crystal & space group & case & theory & remark & result \\
\hline
Li$_{2}$MgCl$_{4}$ & Cmmm, no. 65 & - & r²SCAN & - & ε$_{∞}$ (isotropic average) 2.738; orientationally averaged refractive index in the long-wavelength limit 1.655 \\
RuPtO$_{4}$ & Cmmm, no. 65 & under an applied pressure of 4 GPa & optPBE-vdW & - & near-Fermi-level density of states (DOS, window half-width ≈ 0.2 eV) 0.674 states/eV per atom \\
NaAcTe$_{2}$ & P6$_{3}$/mmc, no. 194 & - & r²SCAN & - & ε$_{∞}$ (isotropic average) 5.697; orientationally averaged refractive index in the long-wavelength limit 2.387; refractive index difference n$_{e}$ − n$_{o}$ -0.153 \\
Si$_{5}$C$_{3}$ & Amm2, no. 38 & under an applied pressure of 16 GPa & TM & - & atomic volume 11.0 Å3/atom \\
CGe$_{3}$Si$_{8}$ & P3m1, no. 156 & - & r²SCAN & - & formation energy from the elements 0.18 eV atom⁻¹ \\
BaSr$_{2}$Cd$_{2}$O$_{5}$ & C2/m, no. 12 & - & r²SCAN & without LO-TO splitting & highest phonon wavenumber at q = 0 (without LO–TO splitting) 432 cm-1 \\
Al$_{2}$Tl$_{2}$SSe$_{3}$ & P3m1, no. 156 & - & GGA-PBEsol & without LO-TO splitting & highest phonon wavenumber at q = 0 (without LO–TO splitting) 383 cm-1 \\
ZnGeSe2 & P3m1 & - & rev-vdW-DF2 & - & hole eff. mass (directional harmonic avg.) 0.548 mₑ; arithmetic mean of the Voigt and Reuss shear moduli 24.60 GPa; Young's modulus E in the Hill approximation 63.17 GPa; C11 95.03 GPa; C12 33.23 GPa \\
PbNb$_{2}$O$_{6}$ & C2/m, no. 12 & - & PBEsol+U & - & theoretical E$_{g}$^dir 2.612 eV \\
Mn3WV8 & P-4m2 & - & r²SCAN & doubtful & total magnetic moment per atom 0.41 μB per atom \\
Ag$_{2}$Al & P$\bar{6}$2m, no. 189 & - & r²SCAN & - & atomic volume 16.4 Å3/atom \\
ZrNb2Mo & P4/mmm & - & LAK & - & near-Fermi-level density of states (DOS, window half-width ≈ 0.2 eV) 1.232 states/eV per atom; Fermi-surface average of v$_{F}$ 3.975 10⁵ m/s \\